According to rVV10, molybdenum(III) bromide (Pmmn, #59) has an E<sub>form</sub> of -0.56 eV per atom. In the lab, MoBr3 (phase not stated) shows a formation enthalpy of -284 kJ/mol, or -0.736 eV/atom (298 K). At the HSE06+D3 level, orthorhombic calcium metagermanate perovskite shows a theoretical lowest direct bandgap of 4.31 eV. According to AM05, bismuth copper selenium oxide (P4/nmm, #129) has a shear modulus (isotropic average) of 34.4 GPa, an effective isotropic Young modulus Y of 90.9 GPa, a polycrystalline Poisson's ratio ν of 0.320, an elastic tensor component C<sub>11</sub> of 150 GPa, an elastic tensor component C<sub>12</sub> of 67.3 GPa and an elastic tensor component C<sub>13</sub> of 61.3 GPa. When BiCuOSe (P4/nmm) is measured, the Young's modulus is 76.5 GPa (298 K) and the Poisson's ratio is 0.25 (298 K). According to r²SCAN+D4, FeLa<sub>4</sub>Sb<sub>2</sub>Se<sub>10</sub> (Pbcm, #57) has a theoretical lowest direct bandgap of 0.37 eV.